{"compound": "diamond cubic Si", "space_group": "Fd-3m", "system": "Au on Si's site next to Sn on Si's site, net spin 1 μB at charge 0 and 0 μB at charge -1", "method": "DD-r2SCAN", "offset ΔQ of the potential energy curve minima for charge states 0 and -1 [amu^½ Å]": 2.40, "largest single-atom relaxation between charge states 0 and -1 [Å]": 0.12}
{"compound": "near-interface V_O, amorphous Al2O3 on 1L WSe2", "system": "distance to interface 2 = 2.5 Å, in a-Al2O3, Al coordination number 3", "method": "HSE06+D3(BJ)", "remark": "one site in one model; not converged with the cell's size; a lower structure may be missing; this method missed its lab check; includes rebonding", "total mass-weighted displacement, +2/0 [amu^½ Å]": 13.4}